{"formula": "Sr3(CN2)NCl", "sg": "P3m1", "xc": "DD-RSH-CAM with spin-orbit coupling", "theoretical band gap [eV]": 2.94}
{"formula": "Mn₂NiSi₆", "sg": "Cmmm", "xc": "DFT-r2SCAN", "theoretical band gap [eV]": 0.00}
{"formula": "CuFe₂AuTe₄", "sg": "I-42m", "xc": "DFT-r2SCAN", "theoretical band gap [eV]": 0.23}
{"formula": "Cd(OH)₂·H₂O", "sg": "Pmn2₁", "xc": "r²SCAN+D3", "theoretical band gap [eV]": 2.99}
{"formula": "Ra₂AcTaO₆", "sg": "R-3", "xc": "r²SCANh", "theoretical band gap [eV]": 4.98}
{"formula": "akimotoite (MgSiO₃)", "xc": "DFT-HSE06", "theoretical band gap [eV]": 8.14, "experiment": "MgSiO3 (enstatite, Pbca): band gap = 8.8 eV (300 K, normal-incidence specular reflectance)"}
{"formula": "Sr₂Ca₂Fe₄O₉", "sg": "I4/mmm", "xc": "DFT-r2SCAN", "theoretical band gap [eV]": 0.65}
{"formula": "Ba2ThTe4", "sg": "Cmmm", "xc": "DFT-HSE06", "theoretical band gap [eV]": 2.29}
{"formula": "PtO", "sg": "P42/mmc", "xc": "rev-vdW-DF2", "theoretical band gap [eV]": 0.00, "experiment": "PtO (phase not stated): band gap = 1.3 eV (anodic passive film on the metal)"}
{"formula": "Ag₂HgSI₂", "sg": "C222₁", "xc": "DFT-HSE06", "theoretical band gap [eV]": 1.91}
{"formula": "KPdF3", "sg": "Pnma", "xc": "DFT-HSE06", "theoretical band gap [eV]": 3.72}
{"formula": "RhAsS", "sg": "P2₁3", "xc": "DFT-HSE06", "theoretical band gap [eV]": 1.92, "experiment": "RhAsS (phase not stated): band gap = 1.2 eV"}